1. tetragonal FePd$_3$Pt$_4$ [P4/mmm, no. 123]: r²SCAN B$_0$ 221 GPa
2. Ti3Co4Cu [R-3m]: AM05 atomic volume 11.9 Å3/atom
3. cubic Cs$_2$F$_6$Ru [Fm$\bar{3}$m, no. 225]: SevenNet-0 (machine-learned potential) formation energy -2.32 eV per atom
4. trigonal Al$_2$Mn$_2$Si [P$\bar{3}$m1, no. 164]: r²SCAN stiffness matrix element C13 40.78 GPa, stiffness matrix element C33 250.7 GPa, stiffness matrix element C44 80.61 GPa, largest atomic spin magnetic moment 2.540 Bohr magnetons, Voigt-Reuss-Hill Poisson ratio ν$_{VRH}$ 0.282, polycrystalline longitudinal sound velocity 6.669 km s⁻¹
5. Hg3Cu7 [C2/m]: PET-MAD-S 1.6 (machine-learned potential) lowest optical-branch frequency at the BZ center (negative for an imaginary mode) 53.12 1/cm
6. trigonal Cd$_5$MgS$_2$Te$_4$ [P3m1, no. 156]: HSE calculated band-gap energy 1.07 eV
7. D019 Co$_3$W [P6$_3$/mmc, no. 194], biaxially strained by +1.6% in the (10$\bar{1}$0) plane: LDA near-Fermi-level density of states (DOS, window half-width ≈ 0.2 eV) 1.041 states/eV per atom
8. cubic Co$_4$PbU [F$\bar{4}$3m, no. 216]: GGA-PBEsol formation energy 0.06 eV per atom